Computed values

We ran r2SCAN+rVV10 on LaRh (010) [Cmcm] grown on Ti5Te4 (110) [I4/m] and found that its work of separation is 1.05 J/m², its shortest distance across is 2.59 Å and its contact potential is -0.99 eV.
We ran DFT-r2SCAN on a film of amorphous Zn0.8Ta0.2O1.3 on Si (remark: a learned potential made the glass; this method failed its lab check) and found that its insulator density is 6.205 g/cm³ and its insulator's optical permittivity is 3.961.
When a film of amorphous Sc0.9Al0.1O1.29N0.14 on 4H-SiC is calculated with r2SCAN with hybrid band edges (remark: a learned potential made the glass), the hole barrier is 1.45 eV.
When Im-3m Ta(100) on P42/nmc ZrO2(001) is calculated with r2SCAN+rVV10 (remark: this method failed a lab check: work of separation), the work of separation is 2.49 J/m².